Crystal & System & Theory & Remark & Energy of segregation from the same kind of site in bulk NiAl to the most stable site (negative if bound) [eV] \\
\hline
CsCl-type NiAl Σ3 (111)[1-10] symmetric tilt boundary with Cu replacing Ni & 1.76 solute atoms per nm² & r²SCAN & not checked against measurements & -0.21 \\